Calculated properties

| crystal | symmetry | case | method | result |
|---|---|---|---|---|
| TaVNi | Amm2 | - | PBE | cell parameter a 8.063 Å; b lattice parameter 4.902 Å; lattice constant c 8.494 Å |
| Sr2WMoO6 | Fm-3m | - | LDA+U | magnetization M 0.20 Bohr magnetons per atom |
| ScYAlN3 | P3m1 | - | MACE-MPA-0+D3(BJ) (machine-learned potential) | lowest zone-center optical phonon frequency (negative if imaginary) 140.8 1/cm |
| ordered Na<sub>0.5</sub>Li<sub>1.5</sub>CO<sub>3</sub> | C2/m | - | GLLB-SC | calculated energy band gap 8.16 eV |
| ordered W<sub>0.75</sub>Mo<sub>0.25</sub>S<sub>2</sub> | Pmm2 | - | LDA | harmonic mean of the directional hole effective masses 0.633 m₀ |
| Ag<sub>5</sub>Pb<sub>2</sub>O<sub>6</sub> | P-31m | +2.25% shear strain between [0001] and [11-20] | PBEsol | density of states within about 0.4 eV of the Fermi energy 0.110 states/eV per atom; strain energy E<sub>s</sub> 0.199 meV per atom; shear stress 0.188 GPa |
| Ta<sub>3</sub>Nb<sub>4</sub>VN<sub>8</sub> | Cm | +1.2% biaxial strain in the (001) plane | PBEsol | calculated energy band gap 0.00 eV |
| BiTe | P-3m1 | -1.6% biaxial strain in the (0001) plane | PBE+D3(BJ) | strain energy E<sub>s</sub> 3.360 meV per atom; mean in-plane stress (negative in compression) -1.031 GPa |
| 10H-zinc sulfide | - | +3% uniaxial strain along [0001] | PBE | strain energy E<sub>s</sub> 6.335 meV per atom; tension-positive uniaxial stress 3.366 GPa |
| BAlAsBi | P3m1 | - | PET-OMat-S (machine-learned potential) | formation energy 0.31 eV/atom |
| Ag<sub>2</sub>CuSn | P-6m2 | at 12 GPa | PBEsol+D3+SOC | density of states within about 0.2 eV of the Fermi energy 0.309 states/eV per atom |
| TiMoS<sub>3</sub>Se | P3m1 | - | LDA | V/N 17.9 Å3/atom |
| Fe<sub>2</sub>CoPd | P4/mmm | +1.6% uniaxial strain along [100] | RPBE | V/N 13.2 Å3/atom |
| AsP | Cmc21 | - | rev-vdW-DF2 | cell parameter a 3.558 Å; b lattice parameter 10.77 Å; lattice constant c 4.376 Å; density 4.194 g/cm^3; nearest-neighbor distance averaged over all atoms 2.394 Å |
| Cu<sub>2</sub>CdSnTe<sub>2</sub>S<sub>2</sub> | Fmm2 | +3% biaxial strain in the (001) plane | PBE | calculated energy band gap 0.00 eV |
| TaSbS<sub>8</sub> | P422 | - | MS2 | calculated minimum direct band gap 0.396 eV |